Simulation summary

compound  method  remark  structural energy difference relative to the Imma form [meV per atom]
rhombohedral LaAlO3  LDA (VWN)  doubtful: it includes the strain energy of another functional's geometry  -0.04